Simulation summary

compound	space group	method	remark	result
VPd3Pt3	P63/m	DFT (r2SCAN)	metallic, and in good metals electrons carry most of the heat	Pugh's ratio B/G 3.30; longitudinal speed of sound 4.61 km s⁻¹; S-wave velocity VS 2.14 km s⁻¹; Debye velocity 2.41 km s⁻¹; ΘD 293 K; minimum lattice thermal conductivity κ_min 0.82 W/(m·K)
Ni12AlAs3	P4/mmm	DFT (r2SCAN)	-	Ni-3d N(EF) per eV per Ni atom 0.66; Al-3p N(EF) per eV per Al atom 0.10; As-4s N(EF) per eV per As atom 0.034; As-4p N(EF) per eV per As atom 0.43